Simulation summary

Co8Sn (I4/mmm)
functional: DFT (PBEsol)
DOS near E_F (about ±0.2 eV): 0.990 states/eV per atom
spin polarization near E_F: -55.79 %
G_Hill: 92.51 GPa
Young's modulus (Voigt–Reuss–Hill average): 241.3 GPa
C11: 327.6 GPa
C12: 126.7 GPa